Computed values

monoclinic K₂SnGeCl₆ (Pm) (-1.5% (100) biaxial strain) was studied in DFT-r2SCAN (remark: doubtful), where its reciprocal of the direction-averaged inverse hole effective mass equals 1.160 mₑ.